DFT results

At the r2SCAN level, LaHg2 in P6/mmm shows a net moment of 0.1 μB/atom.